[rev-vdW-DF2] cyclo[CCH(O)CH2CH2CCHCH2CH2] adsorbed on Ir(100) (remark: some starts fell apart, so it may be short-lived): d_min(O–Ir), adsorbate O to surface Ir = 2.08 Å, d_min(C–Ir), adsorbate C to surface Ir = 2.06 Å, O-C bond length of the adsorbed species = 1.45 Å, maximum C–C bond distance in the adsorbate = 1.56 Å
[r2SCAN+rVV10//rev-vdW-DF2] SiH3SiHSiH3 adsorbed on Ni-terminated δ-Ni2Si(100) (axes b < a < c) precovered with 5.7 Cl per nm², 1.05 nm² cell (remark: the same calculation in rev-vdW-DF2 missed its lab check on clean surfaces; a bond is so stretched that an adsorbate may be little more than its pieces; an adsorbed state may be short-lived): E_ads − E_ads(clean surface), positive if weaker = 2.56 eV
[r2SCAN+rVV10] α-cristobalite SiO2(101) with 4.9 single silanols per nm², band of the Si-O stretch of OH bonded to Si (mixed with the motion of the slab's own bonds; bend of OH bonded to Si; 7 modes per cell) at the reacting site before the step Hf-O-H* + ZrCl4 → Hf-O-ZrCl3* + HCl (earlier: HfCl4 binds at O-H and loses Cl as HCl, then H2O replaces the grafted group's Cl with OH, releasing HCl (three times)), 1.6 nm² cell (remark: such values missed their lab check in r2SCAN+rVV10): mean harmonic wavenumber weighted by IR intensity = 937 cm-1, ν̃_harm with H replaced by ²H = 926 cm-1
[HSE06-D3(BJ)//r2SCAN+rVV10] GaN(0001), with three Cl for every four top Ga atoms, reaction Ga* + Cl* + CF3COOH(g) → Ga(CF3COO)* + HCl(g) at a top Ga atom (originally bonded to 3 N and 2 Cl), 1.05 nm² cell (remark: not checked against measurements; the polar slab has an unscreened field): ligand uptake energy (negative = exothermic) = -0.51 eV
[r2SCAN+rVV10] rock-salt Al0.67Sc0.33N co-doped with 8.33 at.% Ca and 8.33 at.% Hf (cation basis), stress-free, one quasi-random Al24Sc16Hf4Ca4N48 cell: CN_eff(Hf) = 5.9, mean bond distance of Hf to its bonded neighbours = 2.174 Å, CN_eff(N) = 5.5, mean bond distance of N to its bonded neighbours = 2.136 Å
[PBEsol on HSE06 geometries] monoclinic HfO2 in P21/c, Al on Hf's site next to Al on Hf's site, charge -1, spin 1/2, about C1 symmetry, nucleus: Al with 4 O at 1.84 to 1.88 Å, part of the defect, 2.62 Å from the atom with the most spin (remark: this charge is never the stable one): e²qQ/h of ²⁷Al = 9.79 MHz, spin density integrated over the atom's Voronoi cell = -0.004 electrons
[DFT-r2SCAN] SiGe (F-43m) with O on 3.12% of the Ge sites (7.3×10²⁰ cm⁻³), ordered alloy, periodic array of neutral dopants, at the undoped r2SCAN lattice, site symmetry mm2, no spin-orbit coupling (remark: not checked against measurements): folding-corrected conduction band slope dE/dk relative to the undoped band's, at the energy one electron per dopant would fill up to = 0.93, Bloch character of the unfolded conduction band at the filling level for one electron per dopant atom = 69 %, oxygen admixture in the conduction band at the level reached if each dopant gave one electron = 1.9 %, host CB weight on the substitution site before doping (at EF for one electron per dopant) = 1.6 %
[PBEsol on HSE06 geometries] amorphous Al2O3 on amorphous InGaZnO4, N on O's site with added H (charge 0; 0.7 Å into the amorphous InGaZnO4 from the interface; nearest its centre are N at 0.5 Å, H at 0.5 Å and Zn at 2.1 Å) in a stack (remark: atoms' shifts narrowly missed their lab check; one small model of the interface; includes a wider rearrangement of the stack): Zn 2p ΔBE due to the defect (initial state, single atom, r = 2.1 Å from the defect centre) = 0.63 eV, Ga 2p ΔBE due to the defect (initial state, single atom, r = 2.2 Å from the defect centre) = 0.17 eV, change in Al 2p binding energy on introducing the defect (initial-state model, 2-atom average at 2.3 Å from the defect centre) = 0.11 eV, O 1s ΔBE due to the defect (initial state, single atom, r = 2.3 Å from the defect centre) = -0.36 eV, defect-induced O 1s XPS binding energy shift in the initial-state approximation for the one atom of the lower-valued of 2 types located 2.7 Å from the center of the defect = -0.04 eV, initial-state O 1s core-level shift (CLS) in binding energy due to the defect for a single atom at 2.7 Å from its centre (higher in value of 2 inequivalent sites there) = 0.17 eV